Q: What does r2SCAN give for Au2O (Pn-3m)?
A: The volume is 17.6 Å³ per atom.